Crystal & System & Method & Remark & Isotropic ¹⁷O hyperfine constant a_iso [MHz] & Principal ¹⁷O hyperfine coupling constant of smallest magnitude [MHz] & Intermediate-magnitude principal value of the ¹⁷O hyperfine tensor [MHz] & ¹⁷O hyperfine principal value (largest in magnitude) [MHz] \\
\hline
low-density a-InGaZnO4 (ρ = 5.53 g/cm³) & O atom (neighbours In at 2.03 Å (which has 4 O), In at 2.07 Å (5 O), In at 2.18 Å (6 O); 3.32 Å from the defect) at an O vacancy (charge +1; the missing O was bonded to 2 In and 2 Zn; nearest metals In at 1.9 Å, In at 2.2 Å, Zn at 2.4 Å, Zn at 3.1 Å and Zn at 3.6 Å) & LAK on r2SCAN geometries & not checked against measurements; a learned potential made the glass; this form is never the stable one in HSE06 & -18.9 & -10.2 & -10.5 & -36.1 \\